Calculated properties

2H-BaNiO3 (space group P63/mmc), Hf substituting for Ni, 1 in 6 by LDA+U → theoretical largest Eg near the Fermi energy 1.505 eV, theoretical gap between the highest occupied and lowest unoccupied levels 1.505 eV
spinel In2CdO4 (space group No. 227) by N12-SX → theoretical largest Eg near the Fermi energy 2.689 eV, theoretical gap between the highest occupied and lowest unoccupied levels 2.689 eV